compound & symmetry & functional & bulk modulus [GPa] \\
\hline
monoclinic TiVO$_4$ & Pc & PET-OMat-S (machine-learned potential) & 177 \\